| compound | symmetry | method | result |
|---|---|---|---|
| Pt<sub>2</sub>FeMo | I4/mmm | r²SCAN | per-atom electron population of the occupied Mo(4d) states 5.3; E<sub>F</sub>-referenced center of mass of the occupied Mo 4d partial DOS -3.21 eV; per-atom electron population of the occupied Fe(3d) states 6.5; E<sub>F</sub>-referenced center of mass of the occupied Fe 3d partial DOS -3.48 eV; per-atom electron population of the occupied Pt(5d) states 8.9; E<sub>F</sub>-referenced center of mass of the occupied Pt 5d partial DOS -4.48 eV |
| CrV<sub>5</sub> | Cmmm | r²SCAN | product of resistivity and electron mean free path along the least favourable axis 6.54 ×10⁻¹⁶ Ω m²; charge-current spin polarization P<sub>j</sub> 21 % |
| YTeI | Pmmn | r2SCAN+rVV10 | hydrostatic pressure coefficient of the energy gap -143 meV/GPa; calculated band gap volume deformation potential 2.61 eV; calculated volume deformation potential of the minimum direct band gap 2.15 eV; bulk modulus B 18.2 GPa |
| TiRbCsO<sub>3</sub> | C2/c | r²SCAN | per-atom electron population of the occupied Cs(5p) states 5.9; centroid of the occupied Cs 5p PDOS (E<sub>VBM</sub> = 0) -7.54 eV; per-atom electron population of the occupied Rb(4p) states 6.0; centroid of the occupied Rb 4p PDOS (E<sub>VBM</sub> = 0) -9.69 eV; per-atom electron population of the occupied Ti(3d) states 2.1; centroid of the occupied Ti 3d PDOS (E<sub>VBM</sub> = 0) -2.27 eV |
| Pt<sub>3</sub>Co<sub>4</sub> | I4/mmm | r²SCAN | heat of formation -0.1 eV/atom |
| Al<sub>2</sub>Zn<sub>3</sub>Ag<sub>4</sub> | P-1 | r²SCAN | per-atom electron population of the occupied Ag(4d) states 9.8; E<sub>F</sub>-referenced center of mass of the occupied Ag 4d partial DOS -5.63 eV; per-atom electron population of the occupied Zn(3d) states 10; E<sub>F</sub>-referenced center of mass of the occupied Zn 3d partial DOS -7.97 eV; per-atom electron population of the occupied Al(3p) states 3.0; E<sub>F</sub>-referenced center of mass of the occupied Al 3p partial DOS -3.94 eV |
| Cd<sub>2</sub>MgS<sub>3</sub> | Cmc2<sub>1</sub> | r²SCAN | electron density-of-states effective mass 0.22 mₑ; 300 K effective density of conduction-band states N<sub>C</sub> 2.7e+18 per cm³; energy of the next conduction band above the lowest one 1.34 eV; hole mass 1.6 mₑ; m<sub>dh</sub>* 2.6 mₑ; effective density of states at the valence band edge at 300 K 1.1e+20 per cm³ |
| NbTi<sub>2</sub>O<sub>6</sub> | P-31m | r2SCAN+U | heat of formation -3.1 eV/atom |